Computed values

According to HSE06, HgBe$_4$Te$_4$S [R3m, No. 160] has a calculated minimum vertical gap between the valence and conduction bands of 1.84 eV.